First-principles data

[HSE06 on r2SCAN geometries] cubic Si (Fd-3m, no. 227), Bi substituting for Si at the vacancy-type Frank partial dislocation, Burgers vector 1/3⟨111⟩, line along ⟨110⟩, fault plane (111), core structure: 5/7 ring, with every atom fourfold, one defect per 15.4 Å of line (remark: the same calculation in r2SCAN missed its lab check): binding energy to the dislocation in charge state +1 (positive = attractive) = 0.73 eV
[r2SCAN+rVV10//rev-vdW-DF2] SiH3CH3 adsorbed on Co/Si-terminated CoSi(100) precovered with 1.9 (EtCp) per nm², 1.56 nm² cell (remark: the same calculation in rev-vdW-DF2 missed its lab check on clean surfaces; it may split as it lands; the slab's lower magnetic state isn't used): E_ad (negative = bound) = -1.35 eV
[rev-vdW-DF2] reaction H2* + I* → HI* + H* on Al/Cu-terminated θ-CuAl2(101) (remark: this method missed its lab check): activation barrier with respect to the separately adsorbed reactants = 1.29 eV
[r²SCAN] GaSb (F-43m), S on Sb's site at the Sb core of the 90° Shockley partial, Burgers vector 1/6⟨112⟩, line along ⟨110⟩, glide plane (111), core structure: glide set, with the double-period reconstruction, one defect per 17.3 Å of line (remark: this method missed its lab check in Si; includes the potential of a charged line, which depends on the cell): E_b to the dislocation (E_b > 0 attractive), E_F at midgap, q_core = -1, q_bulk = +1 = 1.08 eV